DFT results

| Crystal | Space group | System | Method | Remark | CBM effective mass [m0] |
|---|---|---|---|---|---|
| Ga$_{3}$Al$_{2}$P$_{4}$As | Cm | - | DFT-PBEsol | doubtful | 0.35 |
| A-type Y$_{2}$O$_{3}$ | - | +1% (0001) biaxial strain, out-of-plane dimension fixed | DFT-PBEsol | - | 0.79 |